DFT results

orthorhombic Ni6Pd7W5 (space group Pmmm, no. 47) / r2SCAN / shear modulus: 97 GPa / Young's modulus: 258 GPa
cubic InP (space group Pa-3, no. 205) / PBEsol / total magnetic moment per atom: 0.00 μB per atom
rhombohedral ordered Sn0.25Ge0.75Te (space group R3m, no. 160), (10-11) facet / r²SCAN+rVV10 / specific surface energy: 0.35 J/m^2
orthorhombic FeLiO4Sn (space group Pnma, no. 62) / r²SCAN+U / maximum local moment m_max: 3.73 Bohr magnetons / saturation magnetization: 0.00 T / lowest energy among non-FM spin configurations, referenced to FM: -4 meV per magnetic atom
monoclinic BeK2S4Si (space group P2/c, no. 13) / r2SCAN / theoretical energy band gap: 3.50 eV
cubic FeMoSi (space group F-43m, no. 216), (331) facet, spin-restricted / r2SCAN / specific surface energy: 3.00 J/m^2
cubic ordered Hf0.5Zr0.5Ni3 (space group Fm-3m, no. 225) / PBEsol / total magnetic moment per atom: 0.00 μB per atom
cubic IKMg4Te4 (space group P213, no. 198) / a learned potential, on slabs that it relaxed and DFT didn't / mean surface energy γ of the equilibrium morphology (slabs relaxed by ML force field, not by DFT): 0.38 J/m^2 / area fraction of the dominant facet family in the Wulff shape (MLIP-relaxed slabs, no DFT relaxation): 63 % / Wulff shape flatness (MLIP-relaxed slabs, no DFT relaxation): 1 / elongation of the Wulff polyhedron based on surface slabs relaxed by a machine-learned force field instead of DFT: 1 / equilibrium morphology sphericity (slabs optimised by ML potential, not by DFT): 0.94
monoclinic Ni5Pd4Zr3 (space group C2/m, no. 12), (001) facet / RPBE / DFT (RPBE) adsorption energy for H*: -0.65 eV / RPBE-calculated adsorption energy E_ads for CO: -1.47 eV / relative adsorption energy E_ad(H) − E_ad(CO) at the RPBE level: 0.83 eV
monoclinic IrNi2Pt2 (space group P2/m, no. 10) / r2SCAN / total magnetic moment per atom: 0.58 μB per atom
tetragonal As32PbSi8Sn8Zn15 (space group P-4, no. 81) / r²SCANh / theoretical density: 5.21 g/cm³
cubic CoGaSn (space group F-43m, no. 216) / r2SCAN / total magnetic moment per atom: 0.00 μB per atom
CdC2O4 (space group P21/c) / HSE06 / theoretical energy band gap: 5.10 eV
tetragonal Cu2Si2Sm (space group I4/mmm, no. 139), (112) facet / r2SCAN / work function φ: 4.29 eV
monoclinic CsGaTe2 (space group C2/c, no. 15), (010) facet / r2SCAN / specific surface energy: 0.09 J/m^2
rhombohedral La6SiTe7 (space group R3, no. 146) / r²SCAN+rVV10 / total magnetic moment per atom: 0.00 μB per atom
rhombohedral Hf3O12Sc4 (space group R3, no. 146) / HSE06 / theoretical energy band gap: 6.02 eV
Hg3O2Cl2 (space group P21/c) / r²SCAN+rVV10 / shear modulus: 10 GPa / Young's modulus: 26 GPa
orthorhombic Be2Li2O3 (space group Cmc21, no. 36) / r2SCAN / volume: 7.3 A^3/atom
cubic Mg5P6Sn3Te2 (space group I-43m, no. 217) / r²SCAN+rVV10 / volume: 26.6 A^3/atom
InNTi2 MAX phase, neutral In-site vacancy (V(In)) / r2SCAN / ΔM_tot per vacancy: 0.00 Bohr magnetons
orthorhombic AlNb3Sb3Si2 (space group Pmmn, no. 59) / r²SCAN+rVV10 / incompressibility: 140 GPa
orthorhombic InPrS4Sr (space group Pnma, no. 62) / r²SCAN+rVV10 (remark: 4f moments left out) / total magnetic moment per atom: 0.00 μB per atom
Mg5TeSe3S (space group R3m) / evGW0 / theoretical energy band gap: 2.36 eV